{"compound": "α-quartz SiO2", "system": "N_O-H_i associate, charge -1, spin 1/2, about C1 symmetry, nucleus: O with 2 Si at 1.60 to 1.69 Å, 2.87 Å from the atom with the most spin", "method": "DD-PBE0 on HSE06 geometries", "remark": "this charge is never the stable one", "a_iso(¹⁷O) [MHz]": -119, "uniaxial hyperfine constant b of the oxygen-17 nucleus (A∥ = a + 2b) [MHz]": -13.5, "¹⁷O quadrupolar coupling constant C_Q [MHz]": -4.76, "Voronoi spin population of the atom [electrons]": 0.100}
{"compound": "m-HfO2", "system": "Nb_Hf defect, charge -1, spin 1, about C1 symmetry, nucleus: O with 3 Hf at 2.13 to 2.21 Å and 1 Nb at 2.22 Å, 2.22 Å from the atom with the most spin", "method": "PBEsol on HSE06 geometries", "a_iso(¹⁷O) [MHz]": 2.17, "uniaxial hyperfine constant b of the oxygen-17 nucleus (A∥ = a + 2b) [MHz]": -1.80, "¹⁷O quadrupolar coupling constant C_Q [MHz]": -0.83, "Voronoi spin population of the atom [electrons]": 0.067}